{"formula": "SrCaScAg4Ge3", "sg": "I212121", "xc": "hybrid DFT (HSE06)", "remark": "doubtful: it includes the strain energy of another functional's geometry", "Ca₂ScAg₄Ge₃–Sr₂ScAg₄Ge₃ mixing energy (P-4m2 endmembers as reference) [meV atom⁻¹]": 2.710}